Calculated properties

Hf2InC MAX phase in P63/mmc, spin-orbit: if heavy / the Boltzmann equation for a metal (on r2SCAN's electron-phonon coupling, with PBEsol's spin-orbit correction) / r2SCAN electron-phonon resistivity at room temperature, SOC-corrected where applicable 12.99 uOhm cm / e-ph-limited resistivity at room temperature, minimised over current direction 9.40 uOhm cm / ρ_max/ρ_min over crystal directions 5.84 / r2SCAN electron mean free path at room temperature, including any spin-orbit correction 15.6 nm / τ_Drude (300 K, r2SCAN, SOC-corrected where applicable) 22.3 fs / r2SCAN resistivity of a square wire of width 8 nm at room temperature, including any spin-orbit correction 18.9 uOhm cm